Computed values

MnCoPtSn(100) surface (space group P4/nmm, No. 129) | r2SCAN meta-GGA | energy of oxygen adsorption with the regularized-restored SCAN (r²SCAN) functional: 0.24 eV
Co5Ni7 (space group Cmmm), (061) surface | r2SCAN meta-GGA | energy of oxygen adsorption with the regularized-restored SCAN (r²SCAN) functional: -0.35 eV
Co₅Pt₄(301) surface (space group P4/mmm, No. 123) | r2SCAN meta-GGA | energy of oxygen adsorption with the regularized-restored SCAN (r²SCAN) functional: -0.31 eV
Ni₂Pt(001) surface (space group P2/m, No. 10) | r2SCAN meta-GGA | energy of oxygen adsorption with the regularized-restored SCAN (r²SCAN) functional: 1.06 eV
Pd3Au7 (space group C2/m), (001) surface, slab: large | r2SCAN meta-GGA | energy of oxygen adsorption with the regularized-restored SCAN (r²SCAN) functional: 2.36 eV | OOH adsorption energy (r2SCAN): 4.24 eV | ΔE(O*) − ΔE(OOH*) computed with r2SCAN: -1.88 eV
FeGa(101) surface (space group P4/mmm, No. 123), slab: large | r2SCAN meta-GGA | energy of oxygen adsorption with the regularized-restored SCAN (r²SCAN) functional: -0.13 eV
ScPtGe(101) surface (space group Pnma, No. 62), slab: large | r2SCAN meta-GGA | energy of oxygen adsorption with the regularized-restored SCAN (r²SCAN) functional: -1.33 eV
Cu₆BN(0001) surface (space group P3̄m1, No. 164), slab: large | r2SCAN meta-GGA | energy of oxygen adsorption with the regularized-restored SCAN (r²SCAN) functional: 2.80 eV
NiAs-type manganese bismuth(112̄2) surface, slab: large | r2SCAN meta-GGA | energy of oxygen adsorption with the regularized-restored SCAN (r²SCAN) functional: 0.12 eV
Cu₃SeBr₂(010) surface (space group Imm2, No. 44), slab: large | r2SCAN meta-GGA | energy of oxygen adsorption with the regularized-restored SCAN (r²SCAN) functional: 2.17 eV | OOH adsorption energy (r2SCAN): 4.30 eV | ΔE(O*) − ΔE(OOH*) computed with r2SCAN: -2.13 eV
Pt₂Ge(101) surface (space group I4/mmm, No. 139), slab: large | r2SCAN meta-GGA | energy of oxygen adsorption with the regularized-restored SCAN (r²SCAN) functional: 1.32 eV | OH adsorption energy (r2SCAN): -0.05 eV | ΔE(O*) − ΔE(OH*) computed with r2SCAN: 1.38 eV
Fe₄Ir₃Al(001) surface (space group Pmmm, No. 47), slab: large | r2SCAN meta-GGA | energy of oxygen adsorption with the regularized-restored SCAN (r²SCAN) functional: -0.21 eV
TiPd₂(001) surface (space group I4/mmm, No. 139), slab: large | r2SCAN meta-GGA | energy of oxygen adsorption with the regularized-restored SCAN (r²SCAN) functional: -1.12 eV | CO adsorption energy (r2SCAN): -1.39 eV | ΔE(O*) − ΔE(CO*) computed with r2SCAN: 0.27 eV
PtAg₂(101) surface (space group Immm, No. 71), slab: large | r2SCAN meta-GGA | energy of oxygen adsorption with the regularized-restored SCAN (r²SCAN) functional: 1.79 eV | OH adsorption energy (r2SCAN): 0.50 eV | ΔE(O*) − ΔE(OH*) computed with r2SCAN: 1.30 eV
TiPd₅Au₄(010) surface (space group Cmmm, No. 65), slab: large | r2SCAN meta-GGA | energy of oxygen adsorption with the regularized-restored SCAN (r²SCAN) functional: 2.90 eV | OOH adsorption energy (r2SCAN): 4.50 eV | ΔE(O*) − ΔE(OOH*) computed with r2SCAN: -1.60 eV
1T-nickel ditelluride(0001) surface (space group P3̄m1, No. 164), slab: large | r2SCAN meta-GGA | energy of oxygen adsorption with the regularized-restored SCAN (r²SCAN) functional: 1.90 eV | OOH adsorption energy (r2SCAN): 4.35 eV | ΔE(O*) − ΔE(OOH*) computed with r2SCAN: -2.45 eV